First-principles data

Calculations on a 2D slab of CdCl2 (cadmium(II) chloride) (R-3m) (1 monolayer) with HSE06@PBE yield an electron affinity of 3.61 eV.
Calculations on the (10-10) surface plane of rubidium potassium sodium antimonide RbKNaSb (P-3m1) (film thickness 9.7 Å) with r²SCAN yield an electron affinity of 2.12 eV.
Calculations on Ca2Au2PSb(11-20) surface (P3m1) (film thickness 6.7 Å) with r²SCAN yield an electron affinity of 3.24 eV.
With BEEF-vdW, we obtain for the (100) surface plane of chromium tin oxide CrSnO4 (I-4m2) (film thickness 3.8 Å) an electron affinity of 6.16 eV.